PBEsol on r2SCAN+rVV10 geometries gives a free-standing (100) film of 6 cation layers cut from polar orthorhombic (Pca21) Hf0.5Zr0.5O2 (polar axis c, Hf and Zr in alternate planes, 1×2 cell, bare, doped with 1 N for O and 1 F for O per 51 Å² cell, dopants in the second cation layer at the face with the lower vacuum level before doping) (remark: the same calculation in r2SCAN+rVV10 missed its lab check; the doped film is only metastable; the doped film is only metastable with the dopants in the middle) an energy of segregation from the center of the slab (negative if exothermic) of -0.095 eV per N.

r2SCAN meta-GGA gives Cd replacing Al at a screw-type threading dislocation with a c-type Burgers vector in AlN (aluminum nitride) (space group No. 186) ([0001] Burgers vector, [0001] line, energetically preferred core among those found, defect–defect distance along the line 10.0 Å) (remark: this method missed its lab check in Si) a binding energy to the dislocation in charge state -1 (positive = attractive) of 2.84 eV and a binding energy to the dislocation in charge state 0 (positive = attractive) of 3.80 eV.

r2SCAN+rVV10 predicts that a Si atom (bonded to 3 O and C, and to O of the surface) of intact adsorbed Si(nPr)(OMe)3 on hydroxylated anatase TiO2 (001) facet with 4.7 singly coordinated OH groups per nm² (θ = 0.78 nm⁻²) (remark: the real surface's full reconstruction is left out) has a d_min(Si–O) of 1.66 Å, a d_max(Si–O) of 1.81 Å, a silicon–carbon bond length of 1.87 Å, a Si–O bond length to the surface of 1.71 Å and a height above the topmost non-hydrogen atom of the adsorbate-free surface of 0.7 Å.

optB88-vdW//rev-vdW-DF2 predicts that hydrogen transfer from cyclo[CH2CH2CH2CH2CH2CH]* to the mixed Mo–Si-terminated tetragonal MoSi2(110) surface, giving cyclo[CH2CH2CH2CH2CHCH]* + H* (remark: the same calculation in rev-vdW-DF2 missed its lab check; the barrier may be too low, as DFT didn't follow the whole path) has an activation energy from the adsorbed reactant of 0.84 eV.

PBEsol ΔSCF on r2SCAN+rVV10 geometries predicts that a C atom (in C6H17N3Zr; bonded to 3 H and N; one of 5 alike) of the adsorbed product of the step O-Zr(NMe2)3* + H → O-Zr(NMe2)2(NMeCH2)* + H2 (earlier: Zr(NMe2)4 binds at O-H and loses NMe2 as HNMe2) on (101)-oriented α-cristobalite SiO2 with a single-silanol surface concentration of 4.9 × 10¹⁴ cm⁻² (θ = 0.61 nm⁻²) (remark: not checked against measurements; the product may have lower forms) has a ΔEB(C 1s) referenced to the mean of 8 C atoms bonded to 3 H and N in gas-phase TDMAZ of -0.11 eV.

HSE06 hybrid DFT predicts that defect complex V_O + 2 H near the heterointerface of a monoclinic HfO2(001) film on amorphous SiO2 (d = 0.7 Å from interface 1 into m-HfO2) (remark: one site in one model; the passivant doesn't stay bonded at the defect; its depth differs with its charge; this method missed its lab check) has a 177Hf isotropic hyperfine interaction at the main spin-bearing atom, charge state +3 of 305.1 MHz.

HSE06 on r2SCAN geometries predicts that an In atom (bonded to 4 O at 1.98 to 2.05 Å) in amorphous In-Ga oxide (In:Ga = 2:1) (defect-free, quenched sample 6) (remark: such values missed their lab check, which had only other elements; a learned potential made the glass; the sign means little, as η is near 1) has a ¹¹⁵In NQCC (C_Q) of 214 MHz.

HSE06 hybrid DFT gives Os on Ge's site in diamond-cubic Ge (space group Fd-3m) (in its lowest form at each charge) (remark: one charge would lose its carrier to a band) an ε(-/0) − Ev of 0.80 eV, a pressure coefficient of the energy separation from the VBM up to the (0/-1) level of 12 meV/GPa and a pressure derivative of the (0/-1) level depth below the conduction-band minimum of 39 meV/GPa.